With transition-state theory on rev-vdW-DF2//r2SCAN+rVV10 (no better than guessing on published processes), we obtain for the initial uptake of SnCl4 with no inhibitor on bare Si(100), with buckled dimers (p(2×2)) versus dried amorphous SiO2, with strained, exposed Si and 1.4 free OH per nm² (precursor at 10 Pa) (remark: this method missed its lab check on sticking probabilities; first steps on ideal surfaces, not a film's selectivity; one patch of a glass that a learned potential made; the slab has a lower form; this approach missed its lab check on selectivity; uptake on bare Si may be too high) a log10 of the uptake rate on bare Si over that on dried SiO2 (250 °C) of 4.4, a log10 of the uptake rate on bare Si over that on dried SiO2 (400 °C) of 4.3 and a log10 of the uptake rate on bare Si over that on dried SiO2 (550 °C) of 4.4.